Calculated properties

orthorhombic titanium germanide (TiGe2) (Immm), (010) slab, film thickness 8.8 Å
functional: PBE
remark: doubtful: it includes the strain energy of another functional's geometry
surface energy σ: 1.2 J m⁻²